D022 TiAl3 (I4/mmm), -1% uniaxial strain along [110] | GGA-PBEsol | λ: 0.157 | electronic mean free path ℓ at room temperature: 16.06 nm